TlNi₂Se₂ (I4/mmm, No. 139) / r2SCAN / degree of elongation of the equilibrium particle shape: 1 / degree of flatness of the equilibrium particle shape: 1.66 / weighted surface energy of the Wulff shape: 0.32 J m-2 / formation energy ΔE_f for a 5 nm crystallite: -0.257 eV atom⁻¹
BaCu4Al8 (I4/mmm) / r2SCAN+rVV10 / degree of elongation of the equilibrium particle shape: 1.06 / degree of flatness of the equilibrium particle shape: 1 / fractional area of the dominant set of symmetry-equivalent faces on the Wulff polyhedron: 32 % / weighted surface energy of the Wulff shape: 1.17 J m-2 / formation energy ΔE_f for a 5 nm crystallite: -0.064 eV atom⁻¹ / sphericity (Wulff construction): 0.96